{"compound": "As2Bi3Ca3PS2Se", "space_group": "P1", "method": "r²SCAN", "atomic volume [A^3/atom]": 26.0}
{"compound": "X1-Lu2O5Si", "system": "sodium substituting for lutetium (site 2 of 2), on 1 of 8 sublattice sites", "method": "HSE", "a-axis lattice constant [angstrom]": 9.112, "b-axis lattice constant [angstrom]": 6.751, "unit-cell parameter c [angstrom]": 6.601, "⟨dNN⟩ (dopant site, 7-fold coordination) [angstrom]": 2.446, "ΔV_atom/V_atom [%]": -0.533}